DFT results

| compound | space group | method | result |
|---|---|---|---|
| triclinic Na2Ni(SeO4)2·2H2O | P-1, #2 | r2SCAN+U | 2p-projected electron count per O site in the occupied bands 5.0; centroid of the occupied O 2p PDOS (E_VBM = 0) -2.62 eV |
| C5H7N9 | Pc | r2SCAN + SOC | SOC-induced valence-band spin splitting 1 meV; conduction-band spin splitting Δc 0.00 meV |
| monoclinic C3H3CsN2O3S | P2_1/c, #14 | HSE | theoretical band gap 5.9 eV |
| monoclinic Sr2Mg2Cu | C2/c, #15 | r²SCAN | mean Bader charge on strontium atoms 1.17 e; mean Bader charge on magnesium atoms 0.10 e; mean Bader charge on copper atoms -2.54 e |